Compound, Symmetry, measured, Functional, Calculated band gap [eV]
O2 Zr1, C2/m, O2 Zr1 (phase not stated): band gap = 5.7 eV (approximate), DFT (LDA), 4.38
pyrite-type CdS₂, Pa3̄, -, DFT (PBEsol), 1.10